DFT results

crystal; space group; case; functional; result
InCu₂Ca₂; Immm; constrained to the Ba₂Cu₂In lattice; PBEsol; "mean nearest-neighbour (NN) spacing 2.888 Å; avg. NN distance at the Ca site (15 neighbors) 3.590 Å"
Pb₂Si₅C; Cmm2; constrained to the Sn₂Si₅C lattice; r²SCAN; "mean nearest-neighbour (NN) spacing 2.200 Å; avg. NN distance at the Pb site (4 neighbors) 2.523 Å"